Simulation summary

theta-Al₂O₃, Si substituting for Al neighboring an O vacancy by HSE06 (remark: some electrons of Si_Al–v_O(-4) may be the host's own; Si_Al–v_O(-4) may not be converged) → (-/4-) CTL above the VBM 6.49 eV, (-/4-) CTL below the CBM 0.09 eV
trigonal In₂Sc₄O₉ in P3̄c1, Sc vacancy, 4d site at (1/3, 2/3, 0.31) by HSE06 (remark: further charges may be stable) → (+/-) CTL above the VBM 1.54 eV, (+/-) CTL below the CBM 3.88 eV
orthorhombic ZrRhNaO₄ in Imma, antisite Rh on the Na sublattice by HSE06 → (-/2-) CTL above the VBM 2.40 eV, (-/2-) CTL below the CBM 0.68 eV
rhombohedral AlLaO₃ in R3̄c, Sr substituting for La neighboring an Al vacancy by PBE0 (remark: the host may rearrange around Sr_La–v_Al(0); a level of Sr_La–v_Al may be missing) → (0/4-) CTL above the VBM 1.74 eV
Ba4Bi2O in I4mm, Gd on Ba's site, site 4b at 0 0.5 0.16 by r2SCAN+rVV10 with HSE06 band edges (remark: further charges may be stable; 4f levels left out) → (+/0) CTL above the VBM 1.06 eV, (+/0) CTL below the CBM 0.01 eV
monoclinic Ge₂SiAs₃ in C2/m, As vacancy, 4i Wyckoff site with reduced coordinates (0.34, 0, 0.95) by HSE06 → (0/-) CTL above the VBM 0.43 eV, (0/-) CTL below the CBM 0.67 eV, (-/2-) CTL above the VBM 0.92 eV, (-/2-) CTL below the CBM 0.18 eV
amorphous In2O3, interstitial Ni, mean over sites by HSE06 (remark: this method failed its lab check; a learned potential made the glass; the carrier often lies away from the defect) → (4+/3+) CTL above the VBM 0.35 eV, (4+/3+) CTL below the CBM 1.77 eV, (4+/2+) CTL above the VBM 0.59 eV, (4+/2+) CTL below the CBM 1.53 eV
Ba2MgGe2O7 in P-421m, Al on Ge's site by r2SCAN with HSE06 band edges → (+/0) CTL above the VBM 0.82 eV